BaCaAuAs [F-43m], on the lattice of BaCaAuSb by HSE12s → computed band gap 0.80 eV
Y3Zn2Al [C2/m, monoclinic] by DFT-r2SCAN → computed band gap 0.00 eV
Li2CdSiSeTe3 [Cm, monoclinic] by DFT-HSE06 → computed band gap 2.02 eV
AgCuC2 [C2/m, monoclinic] by DFT (LDA) → computed band gap 0.00 eV
ZrW3Se7Te [P3m1, trigonal] by r²SCAN+D3(BJ) → computed band gap 0.00 eV
Mg2SnSiN4 [I-42m], at 5 GPa by PBEsol+D3(BJ) → computed band gap 1.55 eV
Hf4RhAu [P4/mmm, tetragonal] by DFT (LDA) → computed band gap 0.00 eV
RbC [P-62m, hexagonal] by DFT-HSE06 → computed band gap 4.65 eV
Hf2PtNiGe2 [R3m, rhombohedral] by CAM-B3LYP → computed band gap 3.29 eV
L21 GdPd2In, (001)-plane biaxial strain: +2%, cell clamped out of plane by DFT-r2SCAN → computed band gap 0.00 eV
W3Ta [P4/mmm] by DFT-HSE06 → computed band gap 0.00 eV
Ga2SeS [C2/m, monoclinic] by DD-PBE0+SOC → computed band gap 2.25 eV